{"formula": "cubic boron nitride", "sg": "F-43m", "case": "vanadium-for-B substitution, charge +2, atom: N with 3 B at 1.59 Å and 1 V at 1.75 Å, 1.7 Å from the defect", "xc": "PBEsol ΔSCF on r2SCAN geometries", "remark": "such values missed their lab check; less sure, as charge may have moved towards the hole", "N 1s binding energy shift with respect to the pristine bulk [eV]": 1.41}
{"formula": "N-adsorbed Mo(211) (θ = 4.1 N/nm², initially adsorbate-free surface)", "case": "0.97 nm² cell", "xc": "r2SCAN+rVV10", "remark": "a rebuilt layer, which a real surface needn't reach; from a provisional projection; r2SCAN+rVV10's magnetism here may be an artefact", "⟨ICOHP⟩ of N–Mo bonds, added N bound to 4 Mo [eV]": -4.29, "mean ICOBI per N–Mo bond, added N with 4 Mo neighbors": 0.63}
{"formula": "amorphous In-Zn oxide (In:Zn = 1:1)", "case": "O atom (bonded to 3 In and 1 Zn; 3.87 Å from the defect) at an O vacancy (charge 0; the missing O was bonded to 1 In and 3 Zn; nearest metals In at 1.9 Å, Zn at 2.0 Å, Zn at 2.3 Å, Zn at 2.4 Å and In at 2.9 Å)", "xc": "HSE06 on r2SCAN geometries", "remark": "such values missed their lab check; a learned potential made the glass; it may ionize in a larger cell", "C_Q (e²qQ/h) of ¹⁷O [MHz]": -3.33}
{"formula": "aqueous SiF3-N(CH3)SiH3 + OH⁻ reaction (Si–N cleavage, SiCN cluster model)", "case": "3 further explicit waters, etchant at 1 mol/L, associative path", "xc": "ωB97M-V/SMD//B3LYP-D4", "remark": "this method missed its lab check; the change with temperature is unreliable; ωB97M-V's Si-N barriers are far below those from measured etch rates", "Gibbs free energy barrier at 80 °C (largest rise from the reactants or any preceding minimum) [kJ/mol]": 49.2, "log10 of the Eyring rate constant per bond (s⁻¹) at 80 °C and 1 M etchant": 5.6}
{"formula": "non-crystalline In-Zn oxide of metal composition In:Zn = 1:2", "case": "O atom (bonded to 2 In and 2 Zn; 3.87 Å from the defect) at an O vacancy holding one H (charge +1; as H on metal; the missing O was bonded to 3 In and 2 Zn; nearest metals Zn at 1.9 Å, In at 2.1 Å, In at 2.5 Å, In at 2.7 Å and Zn at 2.7 Å)", "xc": "r²SCAN", "remark": "such values missed their lab check; a learned potential made the glass", "C_Q (e²qQ/h) of ¹⁷O [MHz]": 4.44, "EFG asymmetry parameter η": 0.82}
{"formula": "β-Ga2O3(010) without adsorbates", "case": "reaction H2 → H* + H* (dissociative adsorption), 1.37 nm² cell", "xc": "ωB97M-V//r2SCAN+rVV10", "remark": "not checked against measurements", "binding energy before reaction (negative if bound) [eV]": -0.24, "E_rxn at the most stable site found (product vs. separated reactants) [eV]": -1.66}
{"formula": "cubic SrTiO3 (Pm-3m) containing 1.0×10²¹ cm⁻³ substitutional Y on Sr sites (6.25% site fraction)", "case": "periodic array of neutral dopants, at the undoped r2SCAN lattice, no spin-orbit coupling", "xc": "HSE06 on r2SCAN geometries", "remark": "not checked against measurements; forms that distort the whole host were lower", "root-mean-square matrix element for electron scattering by dopants, multiplied by the cell volume, at wavevector transfer 0.80 Å⁻¹ and 0.09 eV from the band edge [eV Å³]": 7}
{"formula": "amorphous In-Ga oxide (In:Ga = 2:1)", "case": "O atom (bonded to 3 In and 1 Ga; 3.24 Å from the defect) at an O vacancy (charge +2; the missing O was bonded to 2 In and 1 Ga; nearest metals Ga at 2.0 Å, In at 2.3 Å, In at 2.5 Å, Ga at 2.7 Å and In at 3.0 Å)", "xc": "HSE06 on r2SCAN geometries", "remark": "such values missed their lab check; a learned potential made the glass", "C_Q (e²qQ/h) of ¹⁷O [MHz]": 1.74}
{"formula": "cubic yttrium(III) oxide", "sg": "Ia-3", "case": "O interstitial adjacent to a Ge-for-Y substitution, charge 0, spin 1/2, on the Y site with 6 O at a mean 2.28 Å, about C1 symmetry, nucleus: O with 4 Y at 2.23 to 2.42 Å and 1 O at 2.53 Å, 2.53 Å from the atom with the most spin", "xc": "PBEsol on HSE06 geometries", "remark": "this charge is never the stable one", "isotropic part of the ¹⁷O hyperfine tensor [MHz]": -14.4, "electron–nuclear dipolar coupling constant T for ¹⁷O (A∥ = A_iso + 2T) [MHz]": -13.0, "¹⁷O NQCC [MHz]": -0.92, "Voronoi atomic spin population ρ [electrons]": 0.081}
{"formula": "gas-phase protolysis YCp3 + HCl → YCp2Cl + CpH", "xc": "PW6B95-D3(BJ)//ωB97X-D3(BJ)", "remark": "the same calculation in ωB97M-V missed its lab check on transition metals' reaction enthalpies", "reaction enthalpy ΔHr (298 K) [kJ/mol]": -37.4}
{"formula": "diamond cubic elemental silicon", "case": "substitutional Sn atom adjacent to a substitutional S atom, in its lowest form at each charge", "xc": "r²SCAN", "lowest eigenvalue of the elastic dipole tensor in charge state 0 (positive for lattice expansion) [eV]": 3.3, "intermediate eigenvalue of the elastic dipole tensor in charge state 0 (positive for lattice expansion) [eV]": 7.2, "largest principal value of the elastic dipole tensor in charge state 0 (positive for lattice expansion) [eV]": 7.2}
{"formula": "bond scission in (CH3)2NNH2* to give N(CH3)2* and NH2* on Ir(111) with a pre-existing CO adlayer of density 7.8 nm⁻²", "case": "1.03 nm² cell", "xc": "rev-vdW-DF2", "remark": "this method missed its lab check on clean surfaces' barriers; the layer rearranges into a higher form than its reference, and a lower one may exist", "activation energy from the adsorbed reactant [eV]": 0.78, "TS energy shift, covered minus clean surface, gas-referenced [eV]": 1.22}